First-principles data

r2SCAN predicts that orthorhombic AgAu₆Pd [Amm2, No. 38] has an elastic tensor component C44 of 28.1 GPa, an elastic tensor component C55 of 25.1 GPa and an elastic tensor component C66 of 24.4 GPa.

r2SCAN gives tetragonal AlNb₁₄W [P4/mmm, No. 123] an average Bader charge of Nb of 0.09 e, an average Bader charge of W of -0.95 e and an average Bader charge of Al of -0.32 e.

r2SCAN predicts that cubic PtSnZr₆ [Pm-3, No. 200] has a L* (CIELAB colour) of 87, a CIELAB red-green coordinate a* of 3, a CIELAB b* of 10 and a chroma C* of 10.

r2SCAN gives orthorhombic Al₅BaPdRh [Imm2, No. 44] a plasma frequency ωp of 4.64 eV, a vF,rms of 6.63 ×10⁵ m/s, a ρ0λ product of 15.8 ×10⁻¹⁶ Ω m², a lowest free-carrier plasma energy of 3.40 eV, a max. plasma freq. of 5.65 eV and an electrical resistivity times electron mean free path (ρ·λ) for transport along the best axis of 11.0 ×10⁻¹⁶ Ω m².

r2SCAN gives HfAu4Zn2 [R-3m] a product of resistivity and electron mean free path along the least favourable axis of 21.2 ×10⁻¹⁶ Ω m².

r2SCAN predicts that cubic Mg₃P₈Si₆ [P4₃32, No. 212] has a slope of Eg versus pressure of -27.6 meV/GPa, a calculated volume deformation potential of the band gap aV of 1.56 eV, a calculated change in the smallest direct energy gap per unit volumetric strain of 1.49 eV and a bulk modulus under hydrostatic loading of 56.5 GPa.

r2SCAN+rVV10 predicts that C20H22N8Pd [P-1] has a calculated band gap Eg of 2.32 eV.

r2SCAN+U gives cubic Cu₃Ni₄O₁₂Y [Im-3, No. 204] a volume magnetization μ0M of 0.25 T and a spin polarization at the Fermi level of 100 %.